Task: estimate the r²SCAN result for hexagonal NdSiZn (P-6m2).
Answer: volume per atom 21 A^3/atom

Task: estimate the r²SCAN result for monoclinic MoZr5 (C2/m).
Answer: volume per atom 22 A^3/atom

Task: estimate the HSE06 result for tetragonal GeIn2S (I-42d).
Answer: volume per atom 28 A^3/atom

Q: What does r²SCAN give for orthorhombic BeO3Si (Aem2)?
A: The volume per atom is 10 A^3/atom.